DFT results

one CH4 molecule on free-standing monolayer h-BN with a ten-atom hole (two fused rings) whose 8 rim atoms each carry one H, the relaxed defect's two sides differ, and one is called the upper | HSE06-D3(BJ) on r2SCAN+rVV10 geometries (remark: r2SCAN+rVV10 missed its lab check on the few such cases measured) | adsorption energy (in its physisorption well on the upper side, negative if bound): -0.111 eV | adsorption energy (in its physisorption well on the way out below, negative if bound): -0.116 eV
zinc-blende Si₀.₅Ge₀.₅ [F4̄3m, cubic], fluorine–vacancy complex (Fᵢ–Va_Ge), an ordered alloy, charge -2, spin 1/2, about Cs symmetry, nucleus: F with 1 Si at 1.62 Å, part of the defect, 2.77 Å from the atom with the most spin | r2SCAN on HSE06 geometries | net spin on the atom (in its Voronoi cell): 0.024 electrons
amorphous SiO2 with 4.1 OH per nm², surface O atom (bonded to Si, and to Si of the adsorbate; 0.4 Å below the adsorbate-free surface's top heavy atom; one of 2 alike) beside the adsorbed product of the step O-H* + O-SiPh(OMe)2* → (O)2SiPh(OMe)* + MeOH (earlier: SiPh(OMe)3 binds at O-H and loses OMe as MeOH), coverage 0.69 per nm² | r2SCAN on r2SCAN+rVV10 geometries (remark: one small patch, and a learned potential made the glass; the surface is metastable, as it has a lower form; the product may have lower forms) | Bader charge of O (ground state): -1.61 e | Bader charge of O (with the core hole, counting its charge): -0.90 e | range of the initial-state O 1s shifts over the like atoms (highest less lowest): 0.27 eV
Sb on a Si site at the Σ5 (310)[001] symmetric tilt grain boundary of CaF2-type CoSi₂, Si-site substitution at the site of greatest compression, GB area per solute 0.89 nm² | DFT-r2SCAN (remark: not checked against measurements) | segregation energy from a substitutional site in bulk CoSi2 (negative if bound): 0.22 eV